With r²SCAN, we obtain for Nd3IrO7 [Pm] a conduction-band effective mass at 3° from the a axis of 5.9 m₀ and an effective electron mass in the b direction of 49 m₀.
Calculations on Al(OH)2At·2H2O [C2/c] with r2SCAN+rVV10 yield a m_e* (6° from [10−1]) of 0.33 m₀, an electron effective mass in a direction tilted 26 degrees from the perpendicular to the ab plane of 0.36 m₀ and an effective electron mass in the b direction of 0.37 m₀.